With ωB97M-V//ωB97X-D3(BJ), we obtain for the gas-phase dissociation VOCl2⁺ → VCl2 + O⁺ (remark: not checked against measurements; unsure, as CCSD(T) disagrees) an energy change on dissociation at 0 K of 9.14 eV.

Calculations on gaseous SiMe2(nPr) (name: dimethyl(propyl)silicon) with binary-encounter-Bethe (BEB) theory on Hartree-Fock orbitals with an ωB97M-V threshold (remark: not checked against measurements) yield a total cross section for ionization by electron impact at 8 eV of 0.244 Å², a total cross section for ionization by electron impact at 10 eV of 0.678 Å², a total cross section for ionization by electron impact at 12 eV of 1.15 Å², a total cross section for ionization by electron impact at 15 eV of 2.61 Å², a total cross section for ionization by electron impact at 20 eV of 6.64 Å² and a total cross section for ionization by electron impact at 30 eV of 12.4 Å².

With LAK + Boltzmann transport, we obtain for Si-terminated fluorite NiSi2(111) roughened by 0.25 monolayer of its own atoms on random lattice sites (mean of 2 samples, cut with its top layer 0.78 Å above the next (Ni) layer, 151 Å² surface cell) (remark: the same calculation in r2SCAN missed its lab check on pure metals) a 1 - p (0 for a specular surface) of 0.701 and a Δρ·d per surface, thick-film limit of 21.97 μΩ cm nm.

Calculations on a stack of α-In2Se3-type Ga2Se3 (fourfold side up), α-In2Se3-type Ga2Se3 (fourfold side up) and α-In2Se3-type Ga2Se3 (fourfold side down) (bottom to top) in AcBbA BaCcB CaAbC stacking (sites lettered from the bottom, anions in capitals) with rev-vdW-DF2 with spin-orbit coupling (remark: not checked against measurements; rough, as the gap is nearly or fully closed) yield a ΔV (electrostatic potential averaged over atomic sites, layer 2 − layer 1, counted from the bottom) of 808.8 mV and a ΔV (electrostatic potential averaged over atomic sites, layer 3 − layer 2, counted from the bottom) of -129.9 mV.

Calculations on the reaction CH3CH(CH3)NCH* + O* → CH3CH(CH3)NC* + OH* on the Ni(111) surface with optB88-vdW//rev-vdW-DF2 (remark: not checked against measurements) yield a ΔE of reaction with adsorbates at infinite separation of 0.00 eV.

Calculations on an O atom (bonded to 3 In at 2.04 to 2.12 Å) in In-Zn-O in the amorphous phase (In:Zn at. ratio 1:1) (defect-free, quenched sample 1) with LAK on r2SCAN geometries (remark: such values missed their lab check; a learned potential made the glass) yield a ¹⁷O QCC (C_Q) of 3.77 MHz.

Calculations on the gas-phase dissociative ionization e⁻ + PHMe2 → PHMe⁺ + CH3 + 2 e⁻ with ωB97M-V//ωB97X-D3(BJ) (remark: not checked against measurements) yield a reaction threshold energy from thermochemistry at 0 K of 11.66 eV.

With DFT (r2SCAN), we obtain for the (0001) double Shockley stacking fault (6,2) in silicon carbide in P6_3mc, hexagonal (4H polytype, Zhdanov numbers counted towards the Si face, repeated every 50 Å) (remark: not checked against measurements) a calculated band gap reduction of 0.673 eV, a valence band maximum relative to that of the perfect crystal of 0.040 eV and a conduction-band-edge shift with respect to the defect-free crystal, ΔE_CBM of -0.633 eV.

With LAK, we obtain for Ga3 Ni2 in P-3m1, trigonal (remark: not checked against measurements) a ρ₀λ product along a (constant mean free path approximation) of 12.2 ×10⁻¹⁶ Ω m², a c-axis ρ₀λ figure of merit in the constant-mean-free-path approximation of 20.0 ×10⁻¹⁶ Ω m² and a ρλ averaged over directions at constant λ of 14.0 ×10⁻¹⁶ Ω m².

Calculations on the reaction Al(CH3)3Cl* → Al(CH3)3* + Cl* on Al/Ni-terminated NiAl(110) with harmonic transition-state theory on rev-vdW-DF2 (remark: this method missed its lab check on barriers; only an estimate, as no saddle converged) yield a log10 k_fwd (s⁻¹) at 200 °C of 11.5, a log10 k_fwd (s⁻¹) at 300 °C of 11.9, a log10 k_fwd (s⁻¹) at 400 °C of 12.3 and a log10 of the reverse rate constant in s⁻¹ at 300 °C, per site at unit coverages of 9.9.

Calculations on the aqueous cleavage of the Si-O bond of Si(OPO(OH)2)(OSiH3)2-OSiH3 (a cluster model of SiO2) by water (helped by H3PO4) (3 further explicit waters, etchant at 1 mol/L, associative path) with r2SCAN-D4/SMD//B3LYP-D4 (remark: this method missed its lab check) yield a ΔG(separated reactants → reactant complex) at 25 °C of -16.9 kJ/mol, a free energy of the Si–O bond-forming transition state TS1 relative to the isolated reactants at 25 °C of 32.6 kJ/mol, a ΔG for forming the first intermediate, an adduct, from the separate reactants at 25 °C of 30.8 kJ/mol, a Gibbs free energy of TS2 (2 H transfers) relative to the separated reactants at 25 °C of 25.1 kJ/mol, a Gibbs free energy change from the separated reactants to the second intermediate, an adduct, at 25 °C of 21.7 kJ/mol and a G(INT3, adduct) − G(separated reactants) at 25 °C of 31.4 kJ/mol.

Calculations on the gas-phase dissociative ionization e⁻ + InMe2Cl → InMeCl⁺ + CH3 + 2 e⁻ with PBE0-D3(BJ)//ωB97X-D3(BJ) (remark: not checked against measurements) yield a reaction threshold energy from thermochemistry at 0 K of 9.50 eV.

Calculations on initially bare wurtzite ZnO(10-10) after replacing 1.5 O per nm² by 2 Br apiece (1.34 nm² cell) with rev-vdW-DF2//r2SCAN+rVV10 yield a change in vacuum level on surface modification, aligned to the potential in the slab interior of 0.39 eV.

With PBE0-D3(BJ)//ωB97X-D3(BJ), we obtain for the gas-phase dissociative electron attachment e⁻ + CH2=CMeCOOMe → CH3OC(O)CCH2 + CH3⁻ (parent molecule: methyl methacrylate) (remark: not checked against measurements) a reaction threshold energy from thermochemistry at 0 K of 4.31 eV.

Calculations on the recoil ejection of O from the surface of bare NiO(100) (kick along the outward normal to the O atom, which has 5 O-Ni bonds to the surface and is outermost, 1.38 nm² cell at 0 K, one trajectory after a recoil of 7.579 eV) with r2SCAN molecular dynamics yield a potential energy gain after 5.72 fs of 0.60 eV, a potential energy gain after 11.86 fs of 1.98 eV, a potential energy gain after 17.73 fs of 3.51 eV, a potential energy gain after 26.56 fs of 5.09 eV, a potential energy gain after 38.09 fs of 5.90 eV and a potential energy gain after 49.83 fs of 6.29 eV.

With DD-r2SCAN, we obtain for Mg on Si's site next to interstitial H in alpha-quartz SiO2 in P3221 (net spin 1 μB at charge -2 and 0 μB at charge -3) (remark: one charge is never the lowest (negative U); the pair isn't bound at some charges; an unsure charge correction; such values missed their lab check) a vertical photoionisation energy for electron release from charge state -3 of 6.00 eV and an E_em^vert (h⁺ capture, initial q = -3) of 4.58 eV.

With r2SCAN + Boltzmann transport with a constant relaxation time, we obtain for La1 Ru2 Si2 in I4/mmm, tetragonal (r2SCAN structure) (remark: this method missed its lab check on Hall coefficients for a constant mean free path; so anisotropic that a polycrystal's value can lie far from the mean) an ordinary R_H (B ∥ a, B → 0, 295 K) of 3.81 ×10⁻¹⁰ m³/C, an ordinary weak-field Hall coefficient at 295 K with the field along the c axis (negative for electron-like carriers) of 5.06 ×10⁻¹⁰ m³/C and a direction-averaged ordinary low-field Hall coefficient R_H at 295 K (negative for electrons) of 4.23 ×10⁻¹⁰ m³/C.

Calculations on tungsten-electrode stack, W(110)/a-Al2O3/W(110), with one oxygen vacancy (8.4 Å from the electrode's outer plane at interface 2, in the amorphous Al2O3, at a site bonded to 3 Al, 8.8×10¹³ per cm²) with hybrid DFT (HSE06) (remark: one site in one model; unstable Bader basins) yield a Bader electrons gained by the electrode from the defect of 0.59.

With DFT-PBEsol, we obtain for a random distribution of Si on the Ta sublattice of tantalum disilicide in P6_222, hexagonal (5.8 per 100 lattice sites, or 17% of the Ta sites) (remark: many defects may have changed form on relaxing) a mass density of 8.09 g/cm3 and a volume change relative to the perfect crystal with the same number of lattice sites (uncertainty at least 0.5 percentage points) of 0.6 %.

With r2SCAN+rVV10, we obtain for one CO2 molecule in OSG (SiCOH) with one methyl group per Si atom (modeled as Si22C22O33H66) (at one cell's bottleneck, centred 0.97 Å from the nearest atom of the undisturbed glass, closest contact O to H 2.51 Å) (remark: the glass is a bond-switching model; a lower path may be missing) a jump length across the barrier of 5.3 Å, a largest net atomic displacement in the glass network on barrier crossing of 2.2 Å, an E_TS − E(shallower site) for that single hop at coarser settings of 0.12 eV and a migration energy E_m for that individual jump from its deeper side, computed with coarser settings of 0.36 eV.

Calculations on the gas-phase dissociation InMe(dmp) → InMe + dmp (dmp: 3-dimethylaminopropyl) with r2SCAN-D4//ωB97X-D3(BJ) (remark: not checked against measurements) yield a 0 K bond dissociation energy of 1.49 eV.

Calculations on the step in which adsorbed Al(C2H5)2 and adsorbed IrCl(CO)3 react to give adsorbed Al(C2H5)2Cl and adsorbed Ir(CO)3 on Al/Ir-terminated IrAl(110) with RPBE//rev-vdW-DF2 (remark: only an estimate, as no saddle converged; the top lies below the separated reactants or products) yield a barrier height from the separately adsorbed reactants of -0.16 eV.

Calculations on antisite Hf on the Si sublattice (Hf_Si) in hafnium monosilicide in Pnma, orthorhombic with DFT (r2SCAN) yield an Ω_rel (supercell size: 96 sites) of 13.7 Å^3 and a QTAIM charge of the Hf antisite atom of 0.17 e.

Calculations on a vacancy of N in wurtzite GaN in P63mc (in its lowest form at each charge) with hybrid DFT (HSE06) (remark: not checked against measurements) yield a lowest eigenvalue of the elastic dipole tensor in charge state 0 (positive for lattice expansion) of -6.1 eV, an intermediate eigenvalue of the elastic dipole tensor in charge state 0 (positive for lattice expansion) of -3.8 eV and an elastic dipole tensor, max. principal value (q = 0, > 0 for expansion) of 4.4 eV.